diffusive transport of niobium in the bulk of ruthenium by PBEsol (remark: the same calculation in r2SCAN missed its lab check) -> relative stability of substitutional Nb (energy above the lowest-energy Nb state there) 0.00 eV, energy of the Nb_Ru–V_Ru pair relative to the most stable Nb state there 2.90 eV